First-principles data

Task: estimate the HSE06+D3 result for Cl<sub>4</sub>Mn<sub>3</sub>Te<sub>2</sub> in Pnnm, #58.
Answer: computed lowest direct bandgap 1.82 eV and density ρ 4.36 g cm⁻³

Task: estimate the r2SCAN+U result for BiFe<sub>3</sub>O<sub>7</sub>Sr in P2<sub>1</sub>, #4.
Answer: computed lowest direct bandgap 2.84 eV

Task: estimate the HSE06 hybrid DFT result for CoNiO<sub>2</sub> in R-3m, #166.
Answer: computed lowest direct bandgap 4.36 eV

Task: estimate the r2SCAN meta-GGA result for AsAu<sub>2</sub>GeNbO<sub>10</sub>Zr in P2<sub>1</sub>, #4 (ISPIN = 1).
Answer: computed lowest direct bandgap 0.92 eV

Q: What does B3LYP give for MgN<sub>4</sub>Ta<sub>2</sub> in Cc, #9?
A: The computed lowest direct bandgap is 2.99 eV and the density ρ is 8.35 g cm⁻³.

Task: estimate the HSEsol result for CsAl(PO4)F in P3.
Answer: computed lowest direct bandgap 6.77 eV, density ρ 3.14 g cm⁻³ and formation energy ΔE<sub>cp</sub> relative to the most competing phases 6 meV per atom

Q: What does r2SCAN+rVV10 give for AlSbSiO6 in P321?
A: The computed lowest direct bandgap is 3.60 eV.

Q: What does r2SCAN+D4 give for O<sub>18</sub>S<sub>6</sub> in P-1, #2?
A: The computed lowest direct bandgap is 6.11 eV.

Q: What does r2SCAN meta-GGA give for Ba<sub>3</sub>O<sub>4</sub> in C2/m, #12?
A: The computed lowest direct bandgap is 2.69 eV.

Q: What does r2SCAN+U give for nickel(II) niobate in P4<sub>2</sub>/mnm, #136?
A: The computed lowest direct bandgap is 2.69 eV.
Experiment gives NiNb2O6 (columbite-type orthorhombic, Pbcn) a band gap of 2.2 eV.

Task: estimate the r2SCAN+rVV10 result for Y2MoO6 in P-421m.
Answer: computed lowest direct bandgap 2.88 eV

Q: What does r2SCAN meta-GGA give for CrO<sub>6</sub>RuSr<sub>2</sub> in R-3, #148?
A: The computed lowest direct bandgap is 0.89 eV.